- orthorhombic CuMg₂InS₄ (space group #31), bands: hse06, direction: fastest, kelvin: 600, field: 100, length: 50: ensemble Monte Carlo (on r²SCAN's valleys corrected by HSE06) mean electron velocity over the first 50 nm of travel (E = 100 kV/cm, T = 600 K) 1.17 10⁷ cm/s, Monte Carlo electron mobility along the field at 600 K 160 cm2/V·s